DFT results

Mg4HgTe5 in R3m; DFT (PBEsol); E_f -0.69 eV per atom
Ti3TaIn2 in P-3m1; DFT (PBEsol); E_f -0.17 eV per atom
Al5As3Se3 in Pmm2; PET-MAD-S 1.6 (machine-learned potential); lowest zone-center optical phonon frequency (negative if imaginary) 53.81 cm^-1; lattice thermal conductivity (κ_xx + κ_yy + κ_zz)/3 at 300 K 14.96 W m⁻¹ K⁻¹; mean phonon thermal conductivity κ_ph at 300 K, excluding phonon-isotope scattering 15.77 W m⁻¹ K⁻¹
AgCuZnSiTe4 in I-4; PET-OMAD-S (machine-learned potential); E_f -0.10 eV per atom
Ga5AlPBi5 in P3m1; PET-OMat-S (machine-learned potential); Hill-averaged shear modulus G_H 20.70 GPa; aggregate Young's modulus Y (VRH) 52.35 GPa; C11 65.97 GPa; C12 27.12 GPa; C13 16.84 GPa; C33 80.14 GPa
LuHfGe4 in Pm; r2SCAN+SOC; atomic volume 18.8 Å³ per atom
TaRh2Ga in I4/mmm; DFT (PBEsol) (remark: doubtful); Drude plasma energy ħω_p averaged over directions 3.120 eV; ω_p (basal plane) 2.054 eV; ab-plane ρ × λ 41.99 10⁻¹⁶ Ω m²
FeSi2 in Fm-3m, +1% biaxial strain in the (111) plane; MACE-MPA-0 (machine-learned potential); lowest zone-center optical phonon frequency (negative if imaginary) 255.2 cm^-1
TiNbNi2Zn2 in P-3m1, +1% uniaxial strain along [1-100]; PET-OMat-S (machine-learned potential); E_strain 0.832 meV per atom; σ_uniaxial (tensile > 0) 1.909 GPa
Ti2Ru3Bi2 in R3m, on the lattice of Ti2Ru3Sb2; hybrid DFT (HSE06); computed energy band gap 1.00 eV
HfTiZr2S2Se6 in P1; DFT (LDA) (remark: doubtful: it includes the strain energy of another functional's geometry); E_f -1.33 eV per atom
V2TiMoSi4 in Pm; DFT (PBEsol); E_f -0.52 eV per atom